formula & space group & system & method & remark & result \\
\hline
ZnFe$_8$ & #139 & (100)-oriented surface, 8.4 Å slab & r2SCAN meta-GGA & - & vacuum work function 3.8 eV \\
Cu$_4$Ni$_3$ & #12 & - & r2SCAN+rVV10 & - & enthalpy of formation 0.1 eV/atom \\
ordered PdSe$_{0.5}$S$_{1.5}$ & #4 & neutral missing selenium atom (VSe), supercell size: 24 atoms & DFT (PBEsol) & - & density of states within about 0.4 eV of the Fermi energy 0.264 states/eV per atom \\
Ni$_6$Fe$_6$CoMn$_3$ & #107 & - & HSE03 & - & total magnetic moment per atom 2.2 Bohr magnetons per atom \\
Rh$_2$Ta & #63 & (001)-oriented surface, 9.7 Å slab & r2SCAN+SOC & - & vacuum work function 4.6 eV \\
HfGe2 & - & (100) film, about 8 Å thick, with Pb for the outermost Ge & DFT (PBEsol) & - & density of states within about 0.2 eV of the Fermi energy 0.584 states/eV per atom \\
SrGe2As2 & - & neutral Ge vacancy in a sheet, 35-atom cell, from the pure elements & r2SCAN meta-GGA & - & E$_{form}$ 1.2 eV \\
WBaN$_3$ & #1 & - & HSE06 hybrid DFT & - & calculated width of the largest electronic gap close to E$_F$ 1.805 eV; calculated E$_{gap}$ (HOMO-LUMO) 1.805 eV \\
Ag7In & Fm-3m & Pb substituting for In, 1 in 4 & DFT (PBEsol) & doubtful & substitutional energy 0.8 eV \\
MoVTa$_2$C$_2$ & #156 & tungsten atom occupying a vanadium lattice site (W$_{V}$), 1 out of 4 & HSE06 hybrid DFT & - & density of states within about 0.4 eV of the Fermi energy 0.338 states/eV per atom \\
RhMo$_4$V$_5$ & #123 & (101)-oriented surface, 5.9 Å slab & r2SCAN+SOC & - & vacuum work function 3.7 eV \\
Ta3V7Ge6 & P-62m & neutral Ta-on-V antisite (5-fold site), 32-atom cell & HSE03 & - & density of states within about 0.4 eV of the Fermi energy 0.455 states/eV per atom \\